First-principles data

[DFT (r2SCAN)] CuIr3Rh12 in P4/mmm, No. 123: imaginary part of the dielectric constant due to interband transitions at 0.5 eV = 294, imaginary part of the dielectric constant due to interband transitions at 0.75 eV = 139, imaginary part of the dielectric constant due to interband transitions at 1 eV = 75, imaginary part of the dielectric constant due to interband transitions at 1.25 eV = 56, imaginary part of the dielectric constant due to interband transitions at 1.5 eV = 48, imaginary part of the dielectric constant due to interband transitions at 2 eV = 33
[DFT (r2SCAN)] Ni3Hf2Sc in P4/mmm, No. 123: imaginary part of the dielectric constant due to interband transitions at 0.5 eV = 78, imaginary part of the dielectric constant due to interband transitions at 0.75 eV = 37, imaginary part of the dielectric constant due to interband transitions at 1 eV = 25, imaginary part of the dielectric constant due to interband transitions at 1.25 eV = 14, imaginary part of the dielectric constant due to interband transitions at 1.5 eV = 8.1, imaginary part of the dielectric constant due to interband transitions at 2 eV = 9.4